DFT results

CV₂ (Pbcn, No. 60), (001) surface, 7.5 Å thick layer / TASK / density of states within about 0.2 eV of the Fermi energy: 0.462 states/eV per atom
AlGa₄Sb₅ (I4̄m2, No. 119), neutral Al vacancy (VAl), 50-atom supercell, elemental reference states / r²SCAN / formation enthalpy: 2.78 eV
AgAl₃Ni₂ (P4/mmm, No. 123) / HSE06 / density of states within about 0.4 eV of the Fermi energy: 0.236 states/eV per atom / polycrystalline shear modulus in the Voigt-Reuss-Hill approximation: 57.58 GPa / aggregate Young's modulus Y (VRH): 151.0 GPa / elastic stiffness coefficient c11: 208.5 GPa / elastic stiffness coefficient c12: 103.7 GPa / elastic stiffness coefficient c13: 113.3 GPa
CuGaPt₂Sr (I4̄m2, No. 119), Cd substitutional on Cu (CdCu), 1 in every 5 substituted / GGA-PBEsol / substitutional energy: -0.23 eV
Au₂Pd₂Ti₃Zr₅ (Imm2, No. 44) / r²SCAN+SOC / enthalpy of formation: -0.43 eV atom⁻¹
Mn₂TiV₆ (C2/m, No. 12), (100) surface, 13.2 Å thick layer / MACE-MPA-0 (machine-learned potential) / surface energy per unit area: 2.83 J/m²
Co₄InPb₃Sn₄ (Amm2, No. 38) / r²SCAN / calculated E_gap: 0.00 eV
RbLiH2Cl4 (I222) / revM06 / calculated E_gap: 7.80 eV
Ni₅Si₃ (P6₃/mcm, No. 193) / r²SCAN / unit-cell edge length a: 6.635 Å / c lattice constant: 4.664 Å
AlIn₂Sc₅ (I4/mmm, No. 139), neutral Sc self-interstitial (Scᵢ), cell size N_atoms = 32 / GGA-PBEsol / density of states within about 0.4 eV of the Fermi energy: 1.138 states/eV per atom
Ca₅Pd₄Rh (P4/mmm, No. 123), (110) surface, 5.0 Å thick layer / SevenNet-0 (machine-learned potential) / surface energy per unit area: 0.53 J/m²
Cd₄Hg₂S₅Te (C222, No. 21), neutral Cd vacancy (VCd), 24-atom supercell, elemental reference states / r²SCAN / formation enthalpy: 3.71 eV
Sc3AgAl3Ge2 (P-62m), (10-10) surface, 17.5 Å film / r²SCAN / work function φ: 3.27 eV
Ge₃NiY (Cmmm, No. 65), (100) surface, 6.1 Å thick layer / GGA-PBEsol / density of states within about 0.2 eV of the Fermi energy: 0.604 states/eV per atom
Cs2Pt3S4 (Fmmm), Sb substituting for S, 1 in 16 / GGA-PBEsol / total spin moment per cell: 0.999 μB / maximum local spin moment: 0.167 μB
GeSi₇ (Pmn2₁, No. 31), neutral Si vacancy (VSi) (site 6 of 7), in the silicon-rich limit, using a cell of 32 atoms / GGA-PBEsol (remark: doubtful) / formation enthalpy: 3.06 eV
Cu₇Pt₅ (P3m1, No. 156) / r²SCAN+SOC / enthalpy of formation: -0.10 eV atom⁻¹
GaMgPd₅ (P4/mmm, No. 123), neutral Pd antisite on the Mg site (PdMg), 28-atom supercell, elemental reference states / GGA-PBEsol / formation enthalpy: 1.59 eV
BiIn (Pmmn, No. 59), (010) surface, 8.5 Å thick layer / LDA (remark: doubtful) / work function φ: 4.45 eV
Ba₂O₈Sr₄Ti (I4/mmm, No. 139) / GGA-PBEsol (remark: doubtful) / orientationally averaged effective hole mass (harmonic average): 0.891 m0
CrIr (P6̄m2, No. 187), (112̄0) surface, 4.0 Å thick layer / r²SCAN (remark: doubtful: the cells may be in different spin or electronic states, so their differences needn't come from the stated change) / density of states within about 0.2 eV of the Fermi energy: 0.920 states/eV per atom
BaAu2GaAl (Cmme), Cd substituting for Au (4-fold site), 1 in 12 / rMS-RPBEl (remark: doubtful: it includes the strain energy of another functional's geometry) / substitutional energy: 0.98 eV
N₂ScZr (P4/mmm, No. 123), (110) surface, 9.0 Å thick layer / LDA (remark: doubtful) / work function φ: 2.68 eV
GaIrRuV (F4̄3m, No. 216), (110) surface, 4.2 Å thick layer / r²SCAN / surface energy per unit area: 2.03 J/m²